crystal & space group & theory & density [g/cm³] & energy above competing phases [meV/atom] & cohesive energy [eV/atom] & states at Fermi level [per eV per atom] \\
\hline
CaY2Cu2 & P4/mbm & DFT-r2SCAN & 4.72 & 102 & 3.71 & 1.11 \\
orthorhombic Cs$_3$W$_2$Si$_2$N$_8$ & Pmm2 & DFT-r2SCAN & 5.51 & 146 & 5.10 & 0.20 \\